Calculated properties

Task: estimate the r²SCAN with HSE06 band edges result for substitutional cobalt on the silicon site in Si2CN4 (Aea2) (remark: such peaks were too low in GaN; this method missed its lab check on levels).
Answer: emission maximum assuming radiative hole capture by a center of charge -2 2.67 eV